Computed values

At the r2SCAN level, Sr2InAlS5 (Cmc21) shows an elastic stiffness constant C11 of 120 GPa, an elastic stiffness constant C12 of 39.7 GPa, an elastic stiffness constant C13 of 27.5 GPa, an elastic stiffness constant C22 of 53.3 GPa, an elastic stiffness constant C23 of 48.8 GPa and an elastic stiffness constant C33 of 64.7 GPa.
At the r²SCAN and HSE06 level, NaCu(SO4)F (C2/c) shows a frequency of the strongest IR mode of 1106 cm-1, an integrated molar absorption coefficient of the strongest IR band of 958 km/mol, a sum of infrared (IR) band intensities of 3861 km/mol and a maximum polar LO phonon wavenumber of 1227 cm-1.